Computed values

formula  case  functional  remark  BDE at 0 K [eV]
the gas-phase dissociation WOCl4(PMe3) → WOCl3(PMe3) + Cl  -  PBE0-D3(BJ)//ωB97X-D3(BJ)  not checked against measurements  2.22
gas-phase dissociation AlMe(OH2) → Al(OH2) + CH3  -  ωB97M-V//ωB97X-D3(BJ)  not checked against measurements; a structure keeps a stray imaginary mode  3.09
gas-phase dissociation GeHMeCl → GeMeCl + H  -  CCSD(T)//ωB97X-D3(BJ)  not checked against measurements  1.84
reaction ScBr2(NH2)(g) → ScBr(NH2)(g) + Br(g)  -  r2SCAN-D4//ωB97X-D3(BJ)  not checked against measurements  4.79
gas-phase dissociation SnH3(SiMe3) → SnH2(SiMe3) + H  -  ωB97M-V//ωB97X-D3(BJ)  not checked against measurements  3.12
reaction ZrCl(NH2)3(g) → Zr(NH2)3(g) + Cl(g)  -  B2GP-PLYP-D3(BJ)//ωB97X-D3(BJ)  not checked against measurements  5.27
gas-phase dissociation AuMe(NH3) → AuMe + NH3  -  PBE0-D3(BJ)//ωB97X-D3(BJ)  not checked against measurements  1.26
gas-phase dissociation FeCp(NH2) → FeCp + NH2  -  B2GP-PLYP-D3(BJ)//ωB97X-D3(BJ)  not checked against measurements; a ground state's spin is unsure  3.59
the gas-phase dissociation PdCp → Pd + Cp  -  ωB97M-V//ωB97X-D3(BJ)  not checked against measurements; a structure keeps a stray imaginary mode  1.72
loss of PH3 from BCl(PH3) to give BCl in the gas phase  -  ωB97M-V//ωB97X-D3(BJ)  not checked against measurements; a ground state's spin is unsure; the neutral has a lower form  0.01
reaction CF3CHO(g) → CF2CHO(g) + F(g)  parent molecule: trifluoroacetaldehyde  r2SCAN-D4//ωB97X-D3(BJ)  not checked against measurements  4.58
the gas-phase dissociation Ga(vinyl)2 → Ga(vinyl) + C2H3  -  r2SCAN-D4//ωB97X-D3(BJ)  not checked against measurements  1.75
the gas-phase dissociation WMe5 → WMe4 + CH3  -  ωB97M-V//ωB97X-D3(BJ)  not checked against measurements  1.69
loss of NH2 from SnCl(NH2)2 to give SnCl(NH2) in the gas phase  -  PBE0-D3(BJ)//ωB97X-D3(BJ)  not checked against measurements  1.21
gas-phase dissociation LaMe → La + CH3  -  r2SCAN-D4//ωB97X-D3(BJ)  not checked against measurements; an atom's spin-orbit lowering may be too small  2.47
gas-phase dissociation SiMe2(OSiMe3)2 → (CH3)3SiOSi(CH3)2OSi(CH2)(CH3)2 + H  parent molecule: octamethyltrisiloxane  PBE0-D3(BJ)//ωB97X-D3(BJ)  not checked against measurements  4.17
gas-phase dissociation SnH2Ph → SnH2 + Ph  -  B2GP-PLYP-D3(BJ)//ωB97X-D3(BJ)  not checked against measurements  2.23
the gas-phase dissociation Nb(NtBu)Cl → Nb(NtBu) + Cl  -  r2SCAN-D4//ωB97X-D3(BJ)  not checked against measurements  4.73
the gas-phase dissociation InH(OH) → InH + OH  -  CCSD(T)//ωB97X-D3(BJ)  not checked against measurements  2.40
the gas-phase dissociation IrO2I2 → IrO2I + I  -  PBE0-D3(BJ)//ωB97X-D3(BJ)  not checked against measurements  0.73
gas-phase dissociation Mo(NMe2) → Mo + NMe2  -  B2GP-PLYP-D3(BJ)//ωB97X-D3(BJ)  not checked against measurements  2.33
loss of NCO from Al(NCO)3 to give Al(NCO)2 in the gas phase  -  B2GP-PLYP-D3(BJ)//ωB97X-D3(BJ)  not checked against measurements  5.41
the gas-phase dissociation Mo(O)EtCl → MoEtCl + O  -  B2GP-PLYP-D3(BJ)//ωB97X-D3(BJ)  not checked against measurements; a ground state's spin is unsure  6.60
reaction SOCl(g) → SCl(g) + O(g)  -  CCSD(T)//ωB97X-D3(BJ)  not checked against measurements  4.70
gas-phase dissociation ZrCpF3 → ZrCpF2 + F  -  r2SCAN-D4//ωB97X-D3(BJ)  not checked against measurements  6.45
the gas-phase dissociation C3H6 → CH3CCH2 + H  parent molecule: propene  PBE0-D3(BJ)//ωB97X-D3(BJ)  not checked against measurements  4.39
the gas-phase dissociation SnCl2(OiPr) → SnCl2 + OiPr  -  PBE0-D3(BJ)//ωB97X-D3(BJ)  not checked against measurements  1.35
gas-phase dissociation PH2(SMe) → PH2 + SMe  -  B2GP-PLYP-D3(BJ)//ωB97X-D3(BJ)  not checked against measurements  2.64
reaction SnH(OH)2(g) → Sn(OH)2(g) + H(g)  -  B2GP-PLYP-D3(BJ)//ωB97X-D3(BJ)  not checked against measurements  0.77
gas-phase dissociation MoMeF4 → MoF4 + CH3  -  B2GP-PLYP-D3(BJ)//ωB97X-D3(BJ)  not checked against measurements  1.85
gas-phase dissociation SiF2(OiPr) → SiF2 + OiPr  -  B2GP-PLYP-D3(BJ)//ωB97X-D3(BJ)  not checked against measurements  3.01
reaction SiFCl(g) → SiF(g) + Cl(g)  -  CCSD(T)//ωB97X-D3(BJ)  not checked against measurements  4.62